{"compound": "surface reaction *HCl → *Cl + *H on the Rh(111) surface already carrying 4.0 chlorine atoms per nm²", "system": "1.01 nm² cell", "method": "rev-vdW-DF2", "remark": "this method missed its lab check on clean surfaces' barriers; an adsorbed state may be short-lived; the saddle is mainly another motion than the bond's breaking", "forward activation barrier from the adsorbed reactant [eV]": 0.02}
{"compound": "hafnon (hafnium orthosilicate)", "system": "F at an interstitial site (F_i), in the lowest form on its migration path", "method": "HSE", "remark": "a rival form or path lies close; not checked against measurements", "relaxation volume at charge +1, Fermi level at the top of the valence band [Å³]": 9.1, "relaxation volume (charge state +1, electron reservoir at the CBM) [Å³]": 13.1}
{"compound": "single-silanol-terminated (101) surface of α-cristobalite SiO2 with a hydroxyl density of 4.9 nm⁻²", "system": "etch step (*O)3SiH + HF(g) + H2O(g) → (*O)3SiF + H2(g) + H2O(g) (HF replacing H, with H2O as the proton's relay), 1.63 nm² cell", "method": "transition-state theory on rev-vdW-DF2//r²SCAN+rVV10", "remark": "r2SCAN+rVV10 missed its lab check on barriers", "log10 of the rate constant in s⁻¹ for reaction from the adsorbed state at 25 °C": -9.9, "log10 of the rate constant in s⁻¹ for reaction from the adsorbed state at 250 °C": -0.8, "log10 of the rate constant in s⁻¹ for reaction from the adsorbed state at 600 °C": 4.0}
{"compound": "HNEt2 adsorbed on bare NiSi(010), in the setting Pnma, whose b is the shortest axis", "system": "coverage 0.89 per nm², intact", "method": "r²SCAN+rVV10", "remark": "the thin slab distorts; the surface is metastable, as it has a lower form", "adsorption-induced deformation energy of the surface [eV]": 0.04, "ΔE_def of the adsorbate [eV]": 0.18, "interaction energy of the strained adsorbate and surface in the distortion/interaction analysis [eV]": -2.06, "nonlocal dispersion contribution to the adsorption energy [eV]": -0.47}